DFT results

## cubic NaAg3HfS4 [P-43m], +3.38% shear strain between [001] and [110]
PBEsol results
low-frequency dielectric constant: 7.2

## tetragonal CsRb2KH4 [P4/mmm]
r2SCAN results
low-frequency dielectric constant: 11.6

## rocksaline MgMoN2, +3% biaxial strain in the (10-10) plane
PBEsol results
low-frequency dielectric constant: 16.9

## monoclinic Zn3PCl2I [Pm]
r2SCAN results
low-frequency dielectric constant: 8.6

## trigonal NaRhS2 [P-3m1], +2% uniaxial strain along [11-20], other dimensions held
PBEsol results
remark: doubtful
low-frequency dielectric constant: 14.2

## orthorhombic LaLu3S4F4 [Imm2]
PBEsol results
low-frequency dielectric constant: 24.9

## Sc2BaSnO6 [R3]
PBEsol results
low-frequency dielectric constant: 17.2

## trigonal ZnTiN2 [P3m1]
r2SCAN+D3(BJ)-ATM results
low-frequency dielectric constant: 165.6

## BaScGeF [P4/nmm], +2% biaxial strain in the (110) plane
r2SCAN+D3(BJ) results
remark: doubtful
low-frequency dielectric constant: 18.8

## tetragonal Ca4PAsO [I4mm]
PBEsol results
low-frequency dielectric constant: 26.9

## LiInS2 [P3m1]
PBEsol results
low-frequency dielectric constant: 14.7

## trigonal RbHgScF6 [P312]
PBEsol results
low-frequency dielectric constant: 8.0

## orthorhombic Cs4Ag2PAs [Amm2]
r2SCAN results
remark: doubtful
low-frequency dielectric constant: 11.8

## rhombohedral SrPbF6 [R-3]
PBEsol results
remark: doubtful: two programs disagree under PBEsol
low-frequency dielectric constant: 16.0

## monoclinic Sr6Te5Se [C2/m]
r2SCAN results
low-frequency dielectric constant: 10.7

## orthorhombic Mg2Cd3S4Se [Imm2]
PBEsol results
low-frequency dielectric constant: 8.5